DFT results

Compound  Space group  Theory  Remark  Result
Tl-doped SnSe (10^19.04 cm⁻³) grown at 300 °C with an anion share of 1  -  HSE (33% exact exchange) defect energies in mass action  -  log10 of the hole concentration in cm⁻³ 19.04
LaThN₂  No. 123  DFT-r2SCAN  -  volume per atom 17.8 Å³/atom
MoS2 with 30% WS2, doped with 10^20.7 cm⁻³ Nb, grown at 1100 °C with anion share 0.75 and 10^−4 bar of hydrogen, annealed at 675 °C  -  VASP (PBEsol with hybrid band edges)  hydrogen from H2 or its compound with the anion, whichever gives it the lower chemical potential  log10 of the hole concentration in cm⁻³ 20.70; acceptor level above the valence band maximum 0.180 eV
Zr2Rh2Pb  P4/mbm  DFT-r2SCAN  -  crystal density 10.34 g/cc; cohesive energy (E_coh) 5.71 eV per atom; DOS(EF) 0.346 per eV per atom